Calculated properties

According to PBE0-D3(BJ)//ωB97X-D3(BJ), the gas-phase dissociative ionization e⁻ + Al(allyl)3 → Al(allyl)2 + allyl⁺ + 2 e⁻ (remark: not checked against measurements) has a thermochemical onset at 0 K of 10.71 eV.